Computed values

| compound | symmetry | case | method | result |
|---|---|---|---|---|
| HfZrPt2Ga4 | Amm2 | - | r²SCAN | longest distance from Zr to its first shell of neighbours 3.563 Å |
| ZrYBa2O6 | No. 12 | +1.2% isotropic strain within the (001) plane | r²SCAN | longest distance from Zr to its first shell of neighbours 2.104 Å; strain normal to the (001) plane -1.014 % |
| Zr2TiS2Se4 | No. 12 | +1.5% isotropic strain within the (010) plane | rVV10 | longest distance from Zr to its first shell of neighbours 2.722 Å; strain normal to the (010) plane -0.459 % |
| SnZrO4 | No. 65 | - | HSE06 | longest distance from Zr to its first shell of neighbours 2.108 Å |
| ZrS3 | P21/m | +2.25% uniaxial strain along [100] | r²SCAN+D3(BJ) | longest distance from Zr to its first shell of neighbours 2.765 Å; mean transverse strain -0.333 % |
| Sn2ZrS2Se4 | No. 12 | external pressure of 1 GPa | r²SCAN+D3(BJ) | longest distance from Zr to its first shell of neighbours 2.728 Å; change in volume -3.299 % |
| beta-barium fluorozirconate | - | +3% isotropic strain within the (001) plane | HSE06 | longest distance from Zr to its first shell of neighbours 2.289 Å; strain normal to the (001) plane -3.275 % |
| Ga3ZrHf2 | No. 65 | +0.75% isotropic strain within the (001) plane | r²SCAN | longest distance from Zr to its first shell of neighbours 3.036 Å; strain normal to the (001) plane -0.705 % |
| PbZrO3 (lead zirconium oxide) | No. 11 | external pressure of 4 GPa | r²SCAN | longest distance from Zr to its first shell of neighbours 2.315 Å; change in volume -3.537 % |
| Zr2SSe2Te | No. 8 | -1.5% axial strain in the [010] direction | r²SCAN+D3(BJ) | longest distance from Zr to its first shell of neighbours 2.901 Å; mean transverse strain 0.257 % |
| ZrRb2ClI3Br2 | No. 8 | +1% axial strain in the [001] direction | r²SCAN | longest distance from Zr to its first shell of neighbours 2.898 Å; mean transverse strain -0.223 % |
| ZrBa2Li2S5 | No. 12 | -0.5% isotropic strain within the (001) plane | r²SCAN | longest distance from Zr to its first shell of neighbours 2.657 Å; strain normal to the (001) plane 0.462 % |
| NiCoZrHf | No. 38 | - | r²SCAN | longest distance from Zr to its first shell of neighbours 2.716 Å |
| ZrBiCuS4 | No. 74 | external pressure of 0.5 GPa | r²SCAN | longest distance from Zr to its first shell of neighbours 2.610 Å; change in volume -0.686 % |
| Ba2LaZrO6 | C2/m | at 8 GPa | r²SCAN | longest distance from Zr to its first shell of neighbours 2.074 Å; change in volume -6.276 % |
| GaAl2Zr6C3 | No. 12 | -1% isotropic strain within the (001) plane | r²SCAN | longest distance from Zr to its first shell of neighbours 2.294 Å; strain normal to the (001) plane 0.597 % |
| ZrSi2C3 | Imm2 | -3.6% biaxial strain in the (100) plane | HSE06 | longest distance from Zr to its first shell of neighbours 2.159 Å; strain normal to the (100) plane 1.873 % |
| Ta2Zr2SiGe | No. 74 | +1% isotropic strain within the (001) plane | r²SCAN | longest distance from Zr to its first shell of neighbours 2.849 Å; strain normal to the (001) plane -0.476 % |